Calculated properties

1. non-crystalline SiO2 with 4.1 F atoms per square nanometre, ligand transfer F* + Al(C2H5)3 → C2H5* + AlF(C2H5)2, which hands C2H5 to a top Si atom (originally bonded to 3 O and 1 F), periodic surface cell, 1.45 nm² in area: r2SCAN+rVV10 (remark: not checked against measurements; one patch of a glass that a learned potential made; the surface is metastable, as it has a lower form) adsorption energy before reaction (negative if bound) -0.74 eV, overall reaction energy, separated reactants to separated products -0.78 eV, reaction energy before product desorption, relative to the separated reactants -1.19 eV, E_des of the gaseous product 0.41 eV
2. otherwise H-covered Ge(001)-2×1, reaction PCl3(g) → PCl2* + Cl* (dissociative adsorption) at the two atoms of one dimer (bare Ge and bare Ge), 2.56 nm² cell: HSE06-D3(BJ)//r2SCAN+rVV10 (remark: not checked against measurements) adsorption energy before reaction (negative if bound) -1.06 eV, energy change on going from the separated reactants to the product -2.54 eV
3. amorphous Si3N4 with 4.3 NH2 and 4.3 NH per nm², reaction NH2* + H2S → SH* + NH3 (surface group's replacement), simulation box cross-sectional area: 1.16 nm2: HSE06-D3(BJ)//r2SCAN+rVV10 (remark: not checked against measurements; one patch of a glass that a learned potential made) reactant adsorption energy (negative if bound) -0.61 eV, final-state energy with the by-product desorbed, referenced to the isolated reactants (best site found) -0.30 eV
4. Si(110), with one F on each top Si atom, etch step (*Si)SiF3 + H2O(g) → *SiH + SiF3(OH)(g) (H2O breaking the last Si-Si back bond; once the site has reacted with 2 F2), 1.25 nm² cell: HSE06-D3(BJ)//r2SCAN+rVV10 (remark: not checked against measurements) reactant adsorption energy (negative if bound) -0.20 eV
5. (100)-oriented β-ZrF4 surface, ligand transfer F* + Zn(CH3)2 → CH3* + ZnF(CH3), which hands CH3 to a top Zr atom (originally bonded to 6 F), periodic surface cell, 1.54 nm² in area: r2SCAN+rVV10 (remark: not checked against measurements) adsorption energy before reaction (negative if bound) -0.66 eV, overall reaction energy, separated reactants to separated products 1.24 eV, reaction energy before product desorption, relative to the separated reactants -0.72 eV, E_des of the gaseous product 1.96 eV
6. clean InP(110), reaction SiH4(g) → SiH3* + H* (dissociative adsorption; SiH3 goes to the P atom and H to the In atom) at two top atoms that face each other across a trough (bare In and bare P), 1.47 nm² cell: RPBE//r2SCAN+rVV10 (remark: not checked against measurements) reactant adsorption energy (negative if bound) 0.10 eV, relative energy of the product (non-interacting reactants taken as zero) 0.25 eV
7. bare TiN(100) surface, reaction TiCl4 → TiCl3* + Cl* (dissociative adsorption), slab model with a 1.16 nm² lateral cell: rev-vdW-DF2//r2SCAN+rVV10 (remark: not checked against measurements) adsorption energy before reaction (negative if bound) -3.84 eV
8. hydroxylated wurtzite ZnO(0001), with 5.6 bridging OH per nm², reaction O-InEt2* + H2O → O-InEt(OH)* + C2H6 (co-reactant's ligand exchange; following O-H* + InEt3 → O-InEt2* + C2H6; the grafted In is bonded to one O and one OH of the surface), 1.08 nm² cell: RPBE//r2SCAN+rVV10 (remark: not checked against measurements; the polar slab has an unscreened field) adsorption energy before reaction (negative if bound) -0.79 eV, reaction energy ΔE, separated reactants → separated products -1.49 eV, best-site reaction energy including product desorption, from separated reactants to separated products (best of the sites found) -1.55 eV, reaction energy ΔE, separated reactants → adsorbed products (before desorption) -1.17 eV, product desorption energy -0.32 eV